First-principles data

the KAgF3(100) surface (#62) (slab thickness = 6.2 Å) was studied in r2SCAN+rVV10, where its work function Φ equals 6.3 eV. Within DFT-HSE06, Ca2RuAgO6 (#146) is found to have a calculated widest DOS gap near the Fermi level E_F of 1.139 eV, a calculated ε(lowest unoccupied) − ε(highest occupied) of 1.139 eV and a highest spin moment of any atom of 1.538 μ_B.